Simulation summary

Formula & Space group & Method & Result \\
\hline
BaIn6Pt & No. 123 & DFT (r2SCAN) & electrons per atom (filled shells, Ba 5p) 5.9; band centre from the Fermi level (filled shells, Ba 5p) -14.11 eV; electrons per atom (filled shells, Pt 5d) 9.0; band centre from the Fermi level (filled shells, Pt 5d) -3.36 eV; electrons per atom (filled shells, In 5s) 1.1; band centre from the Fermi level (filled shells, In 5s) -5.87 eV \\
As3La8Se5 & No. 166 & r2SCAN+rVV10 & electrons per atom (filled shells, La 5d) 2.0; electrons per atom (filled shells, La 4f) 0.2; band centre from the Fermi level (filled shells, La 4f) -2.36 eV; electrons per atom (filled shells, As 4s) 1.4; band centre from the Fermi level (filled shells, As 4s) -10.65 eV; electrons per atom (filled shells, As 4p) 3.7 \\
FeMn2O4 & No. 12 & r2SCAN+U & electrons per atom (filled shells, Mn 3d) 5.0; band centre from the Fermi level (filled shells, Mn 3d) -3.89 eV; electrons per atom (filled shells, Fe 3d) 5.8; band centre from the Fermi level (filled shells, Fe 3d) -6.37 eV; electrons per atom (filled shells, O 2p) 5.2; band centre from the Fermi level (filled shells, O 2p) -4.62 eV \\
GeLaN2 & No. 15 & DFT (r2SCAN) & electrons per atom (filled shells, Ge 4p) 1.4; band centre from the valence band top (filled shells, Ge 4p) -3.46 eV; electrons per atom (filled shells, N 2p) 4.1; band centre from the valence band top (filled shells, N 2p) -2.59 eV \\
InPt3Sn4Sr2 & No. 115 & DFT (r2SCAN) & electrons per atom (filled shells, Pt 5d) 9.2; band centre from the Fermi level (filled shells, Pt 5d) -3.34 eV; electrons per atom (filled shells, In 5s) 1.1; band centre from the Fermi level (filled shells, In 5s) -6.33 eV; electrons per atom (filled shells, In 5p) 2.2; band centre from the Fermi level (filled shells, In 5p) -3.84 eV \\
In3NiPt12 & No. 123 & DFT (r2SCAN) & electrons per atom (filled shells, In 5p) 2.1; band centre from the Fermi level (filled shells, In 5p) -4.78 eV \\
RbMnScS3 & Cmcm & DFT (r2SCAN) & electrons per atom (filled shells, Rb 4p) 6.0; band centre from the valence band top (filled shells, Rb 4p) -10.72 eV; electrons per atom (filled shells, Mn 3d) 5.4; band centre from the valence band top (filled shells, Mn 3d) -2.39 eV; electrons per atom (filled shells, Sc 3d) 1.6; electrons per atom (filled shells, S 3p) 5.0 \\
InNi2Sn & No. 25 & DFT (r2SCAN) & electrons per atom (filled shells, Ni 3d) 8.9; band centre from the Fermi level (filled shells, Ni 3d) -2.02 eV; electrons per atom (filled shells, In 5s) 1.2; band centre from the Fermi level (filled shells, In 5s) -6.18 eV; electrons per atom (filled shells, In 5p) 2.3; band centre from the Fermi level (filled shells, In 5p) -3.75 eV \\
AsSn4Te7 & No. 164 & r2SCAN+rVV10 & electrons per atom (filled shells, Sn 5s) 1.7; band centre from the Fermi level (filled shells, Sn 5s) -6.73 eV; electrons per atom (filled shells, Sn 5p) 2.2; band centre from the Fermi level (filled shells, Sn 5p) -4.06 eV; electrons per atom (filled shells, As 4s) 1.9; band centre from the Fermi level (filled shells, As 4s) -10.66 eV \\
Au3CuGaZn & No. 11 & DFT (r2SCAN) & electrons per atom (filled shells, Ga 4s) 1.4; band centre from the Fermi level (filled shells, Ga 4s) -6.74 eV; electrons per atom (filled shells, Ga 4p) 2.6; band centre from the Fermi level (filled shells, Ga 4p) -4.26 eV \\
ThMn12-type Fe12La & - & DFT (r2SCAN) & electrons per atom (filled shells, La 5d) 2.7; band centre from the Fermi level (filled shells, La 5d) -2.30 eV; electrons per atom (filled shells, La 4f) 0.2; band centre from the Fermi level (filled shells, La 4f) -1.42 eV; electrons per atom (filled shells, Fe 3d) 6.7; band centre from the Fermi level (filled shells, Fe 3d) -2.34 eV \\
RbBiH2F8 & P-1 & r2SCAN+rVV10 & electrons per atom (filled shells, Rb 4p) 6.0; band centre from the valence band top (filled shells, Rb 4p) -6.18 eV; electrons per atom (filled shells, Bi 6s) 0.9; band centre from the valence band top (filled shells, Bi 6s) -7.62 eV; electrons per atom (filled shells, Bi 6p) 0.8; band centre from the valence band top (filled shells, Bi 6p) -3.09 eV \\
AsAuF6 & No. 206 & DFT (r2SCAN) & electrons per atom (filled shells, F 2p) 5.5; band centre from the valence band top (filled shells, F 2p) -4.62 eV \\
BiTiZr & No. 63 & DFT (r2SCAN) & electrons per atom (filled shells, Zr 4d) 3.3; band centre from the Fermi level (filled shells, Zr 4d) -1.82 eV; electrons per atom (filled shells, Ti 3d) 2.9; band centre from the Fermi level (filled shells, Ti 3d) -1.27 eV; electrons per atom (filled shells, Bi 6s) 1.6; band centre from the Fermi level (filled shells, Bi 6s) -11.85 eV \\
C32H26CrN6S8 & No. 2 & r2SCAN+rVV10 & electrons per atom (filled shells, N 2p) 3.6; band centre from the valence band top (filled shells, N 2p) -4.96 eV; electrons per atom (filled shells, H 1s) 0.6; band centre from the valence band top (filled shells, H 1s) -6.44 eV; electrons per atom (filled shells, Cr 3d) 4.3; band centre from the valence band top (filled shells, Cr 3d) -3.25 eV \\
CoKO8S2 & No. 2 & r2SCAN+U & electrons per atom (filled shells, O 2p) 4.9; band centre from the valence band top (filled shells, O 2p) -2.86 eV \\
Al3TiV2 & No. 65 & DFT (r2SCAN) & electrons per atom (filled shells, Ti 3d) 3.0; band centre from the Fermi level (filled shells, Ti 3d) -1.67 eV; electrons per atom (filled shells, V 3d) 3.9; band centre from the Fermi level (filled shells, V 3d) -1.78 eV; electrons per atom (filled shells, Al 3p) 2.4; band centre from the Fermi level (filled shells, Al 3p) -3.43 eV \\
Ir2CuSn4 & R-3m & DFT (r2SCAN) & electrons per atom (filled shells, Sn 5p) 2.5; band centre from the Fermi level (filled shells, Sn 5p) -3.64 eV \\
C16H10N2O3 & No. 2 & r2SCAN+rVV10 & electrons per atom (filled shells, C 2p) 2.7; band centre from the valence band top (filled shells, C 2p) -4.94 eV; electrons per atom (filled shells, H 1s) 0.7; band centre from the valence band top (filled shells, H 1s) -5.69 eV; electrons per atom (filled shells, O 2p) 4.5; band centre from the valence band top (filled shells, O 2p) -3.58 eV \\
ScTl & P4/mmm & DFT (r2SCAN) & electrons per atom (filled shells, Sc 3d) 1.8; band centre from the Fermi level (filled shells, Sc 3d) -1.43 eV; electrons per atom (filled shells, Tl 6s) 1.3; band centre from the Fermi level (filled shells, Tl 6s) -7.03 eV; electrons per atom (filled shells, Tl 6p) 2.4; band centre from the Fermi level (filled shells, Tl 6p) -2.52 eV \\
La4CrOS6 & Cm & DFT (r2SCAN) & electrons per atom (filled shells, O 2p) 4.7; band centre from the valence band top (filled shells, O 2p) -4.63 eV; electrons per atom (filled shells, S 3p) 4.7; band centre from the valence band top (filled shells, S 3p) -3.25 eV \\
NiSb2Ti5 & No. 140 & DFT (r2SCAN) & electrons per atom (filled shells, Ti 3d) 3.0; band centre from the Fermi level (filled shells, Ti 3d) -1.54 eV; electrons per atom (filled shells, Ni 3d) 8.7; band centre from the Fermi level (filled shells, Ni 3d) -2.52 eV; electrons per atom (filled shells, Sb 5s) 1.5; band centre from the Fermi level (filled shells, Sb 5s) -10.50 eV \\
Ga2In2Mg7 & No. 12 & DFT (r2SCAN) & electrons per atom (filled shells, Ga 4p) 3.2; band centre from the Fermi level (filled shells, Ga 4p) -2.86 eV \\
BaNb4O12Sr3 & No. 123 & DFT (r2SCAN) & electrons per atom (filled shells, Ba 5p) 5.9; band centre from the Fermi level (filled shells, Ba 5p) -14.22 eV; electrons per atom (filled shells, Nb 4d) 3.0; band centre from the Fermi level (filled shells, Nb 4d) -5.47 eV; electrons per atom (filled shells, O 2p) 5.0; band centre from the Fermi level (filled shells, O 2p) -6.05 eV \\